Simulation summary

## CsPbBiS3 (P21/m, No. 11)
r²SCAN+rVV10 results
formation energy from the elements: -0.8 eV per atom